Crystal, Symmetry, Functional, Mass per unit volume [g/cm3], Formation energy ΔEcp relative to the most competing phases [meV atom⁻¹], Cohesive energy [eV atom⁻¹], DOS at the Fermi level [per eV per atom]
Ta₂WC₂, "P4/nmm, #129", r²SCAN, 15.53, -15, 8.39, 0.22